1. adsorbate-free Mo (110) facet, surface Mo atom (bonded to 10 Mo, and to C of the adsorbate; level with the adsorbate-free surface's top heavy atom; one of 2 alike) beside intact adsorbed SiPh(OMe)3, at a coverage of 0.65/nm²: r2SCAN+rVV10 minimum bond distance r_min(Mo–Mo) 2.65 Å, length of the longest molybdenum–molybdenum bond 3.16 Å, distance from surface Mo to the bonded C atom of the adsorbate 2.50 Å